Calculated properties

Mg3HgS2Te2 (P3m1, No. 156) by DFT (PBEsol) -> V/N 28.0 Å³/atom
In4PAs3 (Pmm2, No. 25), S_As center (site 2 of 2), doped with 16.7% sulfur and biaxially strained by +3.6% in the (001) plane by DFT (PBE) -> unit cell dimension a 4.492 angstrom, b lattice parameter 8.998 angstrom, lattice parameter c 5.897 angstrom, mean distance between the dopant and its 4 nearest neighbours 2.733 angstrom, atomic volume change ΔΩ/Ω0 0.294 %
NiW2Fe2 (Cmmm, No. 65) by DFT (PBEsol) -> computed VBM–CBM gap 0.00 eV
orthorhombic ZnSiN2 (Pna21), (100) surface, 13.1 Å film by HSE06@PBE -> computed VBM–CBM gap 3.51 eV
HgLiP (R3m, No. 160), neutral Va_P center, +3% biaxial strain in the (111) plane, 24-atom supercell by DFT (PBE) -> mean outward displacement of first-shell atoms from the defect site 0.027 angstrom, maximum atomic displacement in the host lattice 0.523 angstrom
Ta8C5 (R-3m, No. 166) by r2SCAN meta-GGA -> density of states within about 0.4 eV of the Fermi energy 0.409 states/eV per atom
CdI2-type magnesium iodide, freestanding sheet, 2-layer slab by PBE+D3 -> valence band maximum below the vacuum level 6.38 eV
ZnLi2Ge2O6 (P2, No. 3) by MACE-MPA-0 (machine-learned potential) -> V/N 14.6 Å³/atom